Computed values

HSE06 predicts that B on Si's site near the interface of nitrided SiO2 on 4H-SiC(11-20) (1.9 Å into the 4H-SiC from interface 1) (remark: one site in one model; shallow levels aren't counted) has a stable charge with the Fermi level at the VBM of 4H-SiC of 1 e and a stable charge with the Fermi level at the CBM of 4H-SiC of -1 e.